Computed values

With r2SCAN meta-GGA, we obtain for a neutral Ge interstitial in Ba2CuGa3Ge4 (P-4m2) (30-atom cell) a maximum host-atom displacement Δr_max of 1.170 angstrom.